DFT results

In solute at the Σ13 (31-40)/[0001] symmetrical tilt grain boundary of hcp Ru (one impurity atom per 0.83 nm²) was studied in r2SCAN meta-GGA (remark: not checked against measurements; the host has moments that may be an artifact), where its ΔE_seg,FS from substitutional bulk Ru, solute in as-cleaved position, negative if bound equals -2.60 eV.